Calculated properties

Within HSE06, NaMn₂AsO₆ (#146) is found to have a calculated energy gap of 2.2 eV.
ZrTi5C3 (C2/m) was studied in r²SCAN, where its ε1 at 633 nm equals 5.9 and its imaginary part of the dielectric function at 633 nm equals 14.
Within r²SCAN, the Ti-V compound Ti₂V (#65) is found to have an average Ti Bader charge of 0.38 e and an average V Bader charge of -0.76 e.
the Co-Ni-Zn-Al compound CoNiZnAl (#99) was studied in r²SCAN, where its (ρλ)_max (worst transport axis) equals 24.7 ×10⁻¹⁶ Ω m².
C₄H₈Cl₄NOP (#14) was studied in r2SCAN+rVV10, where its C–H nearest-neighbor distance equals 1.09 Å, its C–N nearest-neighbor distance equals 1.47 Å, its P–O nearest-neighbor distance equals 1.47 Å, its C–Cl nearest-neighbor distance equals 1.79 Å and its P–Cl nearest-neighbor distance equals 2.03 Å.
RbAgPuCl6 (P-31c) was studied in r2SCAN+U, where its principal EFG component Vzz at the Cl site equals -5.33 ×10²¹ V/m², its electric field gradient asymmetry η at the chlorine nucleus equals 0.75, its abs(CQ) for Cl equals 10.5 MHz and its highest zero-field quadrupole resonance frequency of the Cl nuclei equals 5.74 MHz.
Within r²SCAN, the yttrium magnesium chromium sulfide YMg₂Cr₃S₈ (#166) is found to have a K0 of 78 GPa.
the lanthanum osmium silicide LaOsSi₃ (#107) was studied in r²SCAN, where its occupation n_3p per Si atom equals 2.7 and its occupied Si 3p band centre relative to EF equals -3.70 eV.